According to PBE+D3(BJ), In₄AsN₃ (space group P-43m) (remark: doubtful: it includes the strain energy of another functional's geometry) has an energy of mixing from InAs and InN in the F-43m structure of 168.0 meV/atom.